Simulation summary

Within r2SCAN meta-GGA, Sc5HfZn4 [P4/mmm, No. 123] is found to have an interband contribution to ε_2 at 0.5 eV of 62, an interband contribution to ε_2 at 0.75 eV of 20, an interband contribution to ε_2 at 1 eV of 18, an interband contribution to ε_2 at 1.25 eV of 19, an interband contribution to ε_2 at 1.5 eV of 17 and an interband contribution to ε_2 at 2 eV of 14.
Within r2SCAN meta-GGA, AgAl5 [Pmmm, No. 47] is found to have an average Ag Bader charge of -0.90 e and an average Al Bader charge of 0.18 e.
Within r2SCAN meta-GGA, SrPdAgGa2 [P4/nmm, No. 129] is found to have an intraband plasma frequency of 5.37 eV, a v_F,rms of 6.94 ×10⁵ m/s, an electrical resistivity times electron MFP of 12.9 ×10⁻¹⁶ Ω m², a minimum plasma frequency of 3.88 eV, a maximum Drude plasma frequency of 5.98 eV and a ρλ product along the best axis of 10.3 ×10⁻¹⁶ Ω m².
Ti5Co4Zn [P4/mmm, No. 123] was studied in r2SCAN meta-GGA, where its shear modulus equals 78.6 GPa, its Young's modulus equals 201 GPa, its Poisson ratio equals 0.28, its volumetric mass density equals 6.53 g/cm³, its B equals 150 GPa and its universal elastic anisotropy index equals 0.25.
Within r2SCAN+U, MnCO3 [P2/c] is found to have a bulk modulus B of 108 GPa. In the lab, MnCO3 (rhodochrosite, R-3c) shows a bulk modulus of 114 GPa (300 K).
Within r2SCAN meta-GGA, BaYRh4 [F-43m, No. 216] is found to have an atomic volume of 18.8 Å^3/atom.
Within r2SCAN meta-GGA, VMoN2 [P6_3/mmc, No. 194] is found to have a maximum spin moment within an atomic sphere of 1.22 μB.
CaAg2SbS4 [I-4m2, No. 119] was studied in r2SCAN meta-GGA, where its average Ag Bader charge equals 0.51 e, its average Ca Bader charge equals 1.51 e, its average Sb Bader charge equals 1.33 e and its average S Bader charge equals -0.96 e.
KBaGdWO6 [F-43m, No. 216] was studied in r2SCAN meta-GGA, where its shortest W–O distance equals 1.92 angstrom, its shortest Gd–O distance equals 2.28 angstrom, its shortest Ba–O distance equals 2.98 angstrom and its shortest K–O distance equals 2.98 angstrom.
Cs4H2S [I-42d, No. 122] was studied in r2SCAN+rVV10, where its energy above the convex hull equals 26 meV atom⁻¹, its cohesive energy equals 2.25 eV atom⁻¹ and its volumetric mass density equals 3.87 g/cm³.
Within r2SCAN meta-GGA, TaNbIr2 [P4/mmm] is found to have an average Ta Bader charge of 1.32 e, an average Nb Bader charge of 1.22 e and an average Ir Bader charge of -1.27 e.
ordered CoGe0.5Si0.5 [P2_1, No. 4] was studied in r2SCAN meta-GGA, where its occupation n_3p per Si atom equals 2.8 and its DOS-weighted average of E − E_F over occupied Si 3p states equals -5.14 eV.
C18H15ClN2O2S [P-1, No. 2] was studied in r2SCAN+rVV10, where its shortest C–H distance equals 1.08 angstrom, its shortest C–N distance equals 1.33 angstrom, its shortest C–C bond length equals 1.38 angstrom, its shortest O–S distance equals 1.45 angstrom and its shortest C–Cl distance equals 1.74 angstrom.
Sn4Sb2AsSe [Fmm2] was studied in r2SCAN+rVV10, where its volumetric mass density equals 6.66 g/cm³.
C14H14AgClN4O6 [C2/c, No. 15] was studied in r2SCAN+rVV10, where its average Ag Bader charge equals 0.65 e, its average C Bader charge equals 0.42 e, its average O Bader charge equals -1.12 e, its average N Bader charge equals -1.31 e, its average H Bader charge equals 0.15 e and its average Cl Bader charge equals 3.30 e.
SrMgZn3 [P4_2/mmc, No. 131] was studied in r2SCAN meta-GGA, where its shear modulus equals 18.3 GPa, its Young's modulus equals 48.5 GPa, its Poisson ratio equals 0.33, its volumetric mass density equals 4.69 g/cm³, its B equals 46.4 GPa and its universal elastic anisotropy index equals 3.2.
Sr2PtAuGa4 [Amm2, No. 38] was studied in r2SCAN meta-GGA, where its intraband plasma frequency equals 4.41 eV, its v_F,rms equals 6.42 ×10⁵ m/s, its electrical resistivity times electron MFP equals 17.1 ×10⁻¹⁶ Ω m², its minimum plasma frequency equals 3.64 eV, its maximum Drude plasma frequency equals 5.25 eV and its ρλ product along the best axis equals 12.9 ×10⁻¹⁶ Ω m².
Within r2SCAN meta-GGA, Ba6PdPtAu [P-31c, No. 163] is found to have an occupation n_5p per Ba atom of 6.0, a DOS-weighted average of E − E_F over occupied Ba 5p states of -14.32 eV, an occupation n_4d per Pd atom of 9.7, a DOS-weighted average of E − E_F over occupied Pd 4d states of -2.84 eV, an occupation n_5d per Pt atom of 9.5 and a DOS-weighted average of E − E_F over occupied Pt 5d states of -2.99 eV.
Within r2SCAN meta-GGA, ScPd12In3 [P4/mmm] is found to have an occupation n_3d per Sc atom of 1.7, a DOS-weighted average of E − E_F over occupied Sc 3d states of -2.46 eV, an occupation n_4d per Pd atom of 9.3, a DOS-weighted average of E − E_F over occupied Pd 4d states of -2.52 eV, an occupation n_5s per In atom of 1.1 and a DOS-weighted average of E − E_F over occupied In 5s states of -5.83 eV.
Within r2SCAN meta-GGA, Pt12Si5 [P4/n] is found to have a Fermi-level DOS including spin-orbit effects of 0.32 per eV per atom and an atomization energy per atom with SOC of 5.57 eV atom⁻¹.
Within r2SCAN+rVV10, BeSnSb2 [I-42d, No. 122] is found to have an electron effective mass in the ab plane of 0.21 m0 and an electron m* (∥ c) of 0.78 m0.
Pd6CuSe2 [Fmmm, No. 69] was studied in r2SCAN meta-GGA, where its width of the energy range where the principal components of Re ε differ in sign equals 0.00 eV and its mean ε2 over 800–2500 nm (interband only, no Drude term) equals 44.
Hf3NiCu2 [Cmmm] was studied in r2SCAN meta-GGA, where its average Hf Bader charge equals 1.33 e, its average Ni Bader charge equals -1.56 e and its average Cu Bader charge equals -1.21 e.
Dy3FeGaS7 [P6_3, No. 173] was studied in r2SCAN meta-GGA, where its bulk modulus B equals 68 GPa.
NiCu5In2 [P4/mmm] was studied in r2SCAN meta-GGA, where its average Ni Bader charge equals -0.22 e, its average Cu Bader charge equals -0.11 e and its average In Bader charge equals 0.39 e.
YHfCu2Sn2 [P-3m1, No. 164] was studied in r2SCAN meta-GGA (remark: metallic, and in good metals electrons carry most of the heat), where its B/G equals 1.68, its longitudinal elastic wave velocity (v_l) equals 4.42 km/s, its v_t equals 2.55 km/s, its mean sound velocity v_m equals 2.83 km/s, its Θ_D equals 309 K and its minimum lattice contribution to the thermal conductivity equals 0.71 W/m-K.
Au4Ge [Cmmm, No. 65] was studied in r2SCAN meta-GGA, where its R at λ = 450 nm equals 56 %, its R at λ = 550 nm equals 60 %, its R at λ = 633 nm equals 69 % and its R at λ = 650 nm equals 72 %.
Ba3Lu2TcO9 [P-3m1] was studied in r2SCAN meta-GGA, where its net magnetization equals 0.07 Bohr magnetons per atom.
ScMnRhPt [F-43m, No. 216] was studied in r2SCAN meta-GGA, where its Sc 3d partial density of states at the Fermi level per eV per Sc atom equals 0.28, its Mn 3d partial density of states at the Fermi level per eV per Mn atom equals 0.10, its Rh 4d partial density of states at the Fermi level per eV per Rh atom equals 0.35 and its Pt 5d partial density of states at the Fermi level per eV per Pt atom equals 0.18.
MnRh3Ga4 [P4/mmm, No. 123] was studied in r2SCAN meta-GGA, where its real part of the dielectric constant at a wavelength of 633 nm equals 0.26 and its imaginary permittivity ε″ at 633 nm equals 16.
CuC10N2H8I2Cl2 [P-1, No. 2] was studied in r2SCAN+rVV10, where its electric field gradient V_zz at N equals -5.36 ×10²¹ V/m², its asymmetry parameter of the electric field gradient at N equals 0.11, its N quadrupolar coupling magnitude equals 2.65 MHz, its position of the highest-frequency peak in the nitrogen NQR spectrum equals 2.06 MHz, its electric field gradient V_zz at Cu equals -6.83 ×10²¹ V/m² and its asymmetry parameter of the electric field gradient at Cu equals 0.01.
Within r2SCAN meta-GGA, BaWO3(SeO3) [P2_1/c, No. 14] is found to have an a-axis hole effective mass of 1.4 m0, a hole mass along the b-axis of 13 m0 and an out-of-plane hole effective mass (⊥ ab) of 30 m0.